Computed values

Q: What does r2SCAN meta-GGA give for Sr2AgAu4Zn3 [P-4m2]?
A: The reflectance (450 nm) is 71 %, the reflectance (550 nm) is 73 %, the reflectance (633 nm) is 70 % and the reflectance (650 nm) is 70 %.

Q: What does r2SCAN meta-GGA give for NiPdPt2 [No. 166]?
A: The unscreened plasma energy of free electrons is 6.93 eV, the least unscreened plasma energy over polarisations is 4.46 eV, the plasmonic quality −ε1/ε2 at 633 nm is 0.70, the sunlight absorbed by an opaque piece is 25 %, the daylight through a 10 nm film is 20 % and the width of hyperbolic range is 0.00 eV.